Calculated properties

1. reduced-density amorphous InGaZnO$_4$ (ρ = 5.24 g cm⁻³), H atom (of a hydroxyl; nearest O at 0.977 and 2.07 Å; its O has In at 2.07 Å (which has 6 O), In at 2.11 Å (6 O)) at an O vacancy holding two H (charge +2; as one H on metal and a hydroxyl; the missing O was bonded to 2 Ga and 2 Zn; nearest metals Ga at 1.8 Å, Ga at 1.9 Å, Zn at 2.6 Å, Zn at 3.4 Å and Zn at 3.6 Å): HSE06 on r2SCAN geometries (remark: such values missed their lab check, which had only other elements; a learned potential made the glass; includes a lasting rearrangement of the glass) quadrupole coupling C_Q of ²H 0.259 MHz, field-gradient asymmetry η 0.08